First-principles data

VCr3B8 [P6/mmm] by PBEsol => mean atomic volume 7.5 Å^3/atom
FrCs₃I₄ [Cmmm, orthorhombic] by r2SCAN+D3(BJ)-ATM => mean atomic volume 58.5 Å^3/atom
Zn₂InSb₂ [P-3m1, trigonal] by r²SCAN => mean atomic volume 25.0 Å^3/atom
NbWHfC₃ [P3m1, trigonal] by BEEF-vdW => mean atomic volume 14.3 Å^3/atom
Ti₂SiC [P4/mmm, tetragonal], uniaxially strained by +1% along [100] by SevenNet-l3i5 (machine-learned potential) => mean atomic volume 13.7 Å^3/atom
RbKSe [P4/nmm] by HSE06 => mean atomic volume 37.8 Å^3/atom
SrLaAuIn [F-43m] by PBEsol => mean atomic volume 28.3 Å^3/atom
Zn₂SnSiSbAs₃ [P1, triclinic] by HISS+SOC => mean atomic volume 24.5 Å^3/atom